Computed values

DFT-HSE06 run on Al6P5As (C2) finished: mean separation ⟨d⟩ between aluminum and its 4 closest neighbors = 2.386 angstrom
DFT-HSE06 run on Cu2AlGaSe2Te2 (C2) finished: mean separation ⟨d⟩ between aluminum and its 4 closest neighbors = 2.527 angstrom, mean separation ⟨d⟩ between gallium and its 4 closest neighbors = 2.545 angstrom
DFT-r2SCAN run on Zn2AlInN2O2 (Pc) finished: mean separation ⟨d⟩ between aluminum and its 4 closest neighbors = 1.881 angstrom, mean separation ⟨d⟩ between indium and its 4 closest neighbors = 2.113 angstrom
DFT-r2SCAN run on InAlGa4PAs5 (Cm) finished: mean separation ⟨d⟩ between aluminum and its 4 closest neighbors = 2.439 angstrom, mean separation ⟨d⟩ between gallium and its 4 closest neighbors = 2.457 angstrom
DFT-r2SCAN run on In2AlGa5P6Sb2 (Pm) finished: mean separation ⟨d⟩ between aluminum and its 4 closest neighbors = 2.517 angstrom, mean separation ⟨d⟩ between gallium and its 4 closest neighbors = 2.473 angstrom
DFT-r2SCAN run on Al3Ga5As7Sb (Pm) finished: mean separation ⟨d⟩ between aluminum and its 4 closest neighbors = 2.502 angstrom
DFT-r2SCAN run on Bi2AlGaO6 (Pcc2) finished: mean separation ⟨d⟩ between aluminum and its 4 closest neighbors = 1.783 angstrom
DFT-r2SCAN run on Sr3Au6Zn3AlGa2 (F222) finished: mean separation ⟨d⟩ between aluminum and its 4 closest neighbors = 2.572 angstrom
DFT-PBEsol run on In3AlGaP5 (Pm) finished: mean separation ⟨d⟩ between aluminum and its 4 closest neighbors = 2.413 angstrom, mean separation ⟨d⟩ between gallium and its 4 closest neighbors = 2.414 angstrom
DFT-HSE06 run on In6AlGa3P2As8 (C2) finished: mean separation ⟨d⟩ between aluminum and its 4 closest neighbors = 2.482 angstrom, mean separation ⟨d⟩ between gallium and its 4 closest neighbors = 2.472 angstrom
DFT-r2SCAN run on Cu4Al3GaSe2Te6 (P1) finished: mean separation ⟨d⟩ between aluminum and its 4 closest neighbors = 2.589 angstrom
DFT-r2SCAN run on Ga4Al3In3P4Sb6 (Cm) finished: mean separation ⟨d⟩ between aluminum and its 4 closest neighbors = 2.563 angstrom, mean separation ⟨d⟩ between indium and its 4 closest neighbors = 2.705 angstrom
DFT-r2SCAN run on Sr2AlTe4 (P21/m) finished: mean separation ⟨d⟩ between aluminum and its 4 closest neighbors = 2.609 angstrom
DFT-r2SCAN run on MgGaAlS3Se (Cm) finished: mean separation ⟨d⟩ between aluminum and its 4 closest neighbors = 2.290 angstrom
DFT-r2SCAN run on ScAlInTe4 (Imma) finished: mean separation ⟨d⟩ between aluminum and its 4 closest neighbors = 2.661 angstrom
DFT-PBEsol run on Zr3Pt3Al2Ga (Amm2) finished: mean separation ⟨d⟩ between aluminum and its 4 closest neighbors = 2.601 angstrom
DFT-r2SCAN run on Mg2Ga2AlVS6Se2 (Cm) finished: mean separation ⟨d⟩ between aluminum and its 4 closest neighbors = 2.294 angstrom, mean separation ⟨d⟩ between vanadium and its 4 closest neighbors = 2.333 angstrom
DFT-r2SCAN run on In6AlGaSb8 (Amm2) finished: mean separation ⟨d⟩ between aluminum and its 4 closest neighbors = 2.685 angstrom
DFT-r2SCAN run on Al3In3P2As3Sb (Pmm2) finished: mean separation ⟨d⟩ between aluminum and its 4 closest neighbors = 2.486 angstrom
DFT-r2SCAN run on AuCuAlInTe4 (C2) finished: mean separation ⟨d⟩ between aluminum and its 4 closest neighbors = 2.654 angstrom